{"compound": "calcium bismuth tin oxide CaBi2SnO6", "space_group": "R-3, #148", "system": "+0.75% biaxial strain in the (0001) plane", "method": "PBE", "unit cell dimension a [angstrom]": 6.145, "length of lattice vector c [angstrom]": 14.46, "density ρ [g cm⁻³]": 7.087, "avg. NN distance r_NN [angstrom]": 2.176, "shortest O–neighbor distance in the first coordination shell [angstrom]": 2.107, "longest O–neighbour distance in the first coordination sphere [angstrom]": 2.523}
{"compound": "intermetallic Fe2Ni5", "space_group": "R-3m, #166", "method": "PBEsol", "unit cell dimension a [angstrom]": 2.458, "length of lattice vector c [angstrom]": 42.53, "density ρ [g cm⁻³]": 9.066, "avg. NN distance r_NN [angstrom]": 2.453, "shortest Fe–neighbor distance in the first coordination shell [angstrom]": 2.458, "longest Fe–neighbour distance in the first coordination sphere [angstrom]": 2.561}